Calculated properties

compound	symmetry	case	functional	result
LuYCo4	P-3m1	(01-12) surface	DFT (r2SCAN)	E$_{vac}$ − E$_{F}$ 3.05 eV
Ca$_{3}$YTe$_{4}$	Cmmm	-	r²SCAN+rVV10	bulk modulus 48 GPa
Ge$_{5}$AsTe$_{4}$(1 0 3) slab	I4/mmm	-	r²SCAN+rVV10	surface energy per unit area 0.36 J/m^2
Al17P6	P-4m2	-	DFT (r2SCAN)	density ρ 2.46 g/cm3; decomposition energy (negative if stable) 79 meV/atom; cohesive energy 3.85 eV per atom; N(E$_{F}$) 0.23 per eV per atom
LiMgPdSn-type TiFeCoAl	-	temperature: 300, bands: hse06, carriers: electrons, doping: 19	perturbation theory (r²SCAN)	clamped-ion permittivity ε$_{∞}$ used for AMSET transport calculations 35.6
MgMo$_{2}$B$_{2}$	P4/mbm	-	DFT (r2SCAN)	total magnetic moment per atom 0.00 μB per atom
ordered In$_{0.5}$Ga$_{0.5}$As	I$\bar{4}$2d	temperature: 300, bands: hse06, carriers: holes, doping: 19	AMSET without the carriers' screening of phonons (r²SCAN's bands fitted to HSE06's, without spin-orbit coupling)	polar optical phonon scattering rate of holes in the pure crystal at 300 K 18.1 per ps; p-type Seebeck coefficient S (10¹⁹ cm⁻³, 300 K, AMSET) 330 uV/K
Pt2IrTeSe5	Pnma	-	hybrid DFT (HSE06)	calculated energy gap 0.74 eV
Y$_{4}$Cu$_{2}$O$_{7}$	C2/m	temperature: 300	Boltzmann equation in PET-MAD, on a structure that the potential relaxed and DFT didn't	relative weight of the Wigner coherence term in κ$_{lat}$ at 300 K (BTE with an ML interatomic potential) 6.76 %; 4-phonon scattering normalised by total scattering for heat-transporting modes at 300 K (phonon Boltzmann equation, MLFF) 8.5 %; phonon MFP at 50% of cumulative κ$_{L}$ at 300 K from the Boltzmann transport equation with an MLIP 77.1 nm; κ$_{L}$ along a at 300 K (MLIP, BTE) 6.66 W/(m·K); κ$_{lat}$ along the b axis at 300 K from the phonon Boltzmann equation with a machine-learned potential 6.48 W/(m·K); c-axis lattice thermal conductivity at 300 K from the Boltzmann transport equation with a machine-learned potential 6.82 W/(m·K)
MgCu$_{2}$Sn(10$\bar{1}$2) slab	P6$_{3}$/mmc	-	DFT (r2SCAN)	surface energy per unit area 0.77 J/m^2
In$_{3}$O$_{4}$	Fd$\bar{3}$m	-	r²SCAN+rVV10	ΔE$_{f}$ -1.70 eV per atom
Y$_{3}$BiMgSe$_{3}$	P4/mmm	-	r²SCAN+rVV10	cell volume per atom 25.3 Å³ per atom